DFT results

| Formula | System | Theory | Remark | Sc dopant segregation energy from the center of the film (negative favors segregation) [eV per Sc] |
|---|---|---|---|---|
| slab model of the orthorhombic Pca21 Hf₀.₅Zr₀.₅O₂ (001) surface (free-standing, 6 cation layers) | polarization along c, alternating Hf and Zr planes, 1×2 surface cell, 2 × (OH⁻ on +P, H⁺ on −P), 2 Sc on Hf sites and 1 O vacancy per 53 Å² cell, dopants in the surface cation layer on the −P side | r2SCAN+rVV10 | this method missed its lab check; includes a rearrangement of a face with the dopants in the middle | -0.483 |
| a free-standing (001) film of 6 cation layers cut from monoclinic (P21/c) ZrO2 | 2×1 cell, bare, doped with 2 Sc for Zr and 1 O vacancy per 54 Å² cell, dopants in the second cation layer | PBEsol on r2SCAN+rVV10 geometries | the same calculation in r2SCAN+rVV10 missed its lab check; includes a move of the O vacancy to the surface; the doped film is only metastable with the dopants in the middle; includes a rearrangement of a face with the dopants in the middle | -0.264 |
| free-standing (1̄11) slab of monoclinic (P21/c) HfO₂ with 6 cation layers | adsorbate-free, 2 Sc substituted for Hf and 1 O removed per 44 Å² cell, Sc one cation layer below the outermost | r2SCAN+rVV10 | this method missed its lab check; includes a move of the O vacancy to the surface | -0.387 |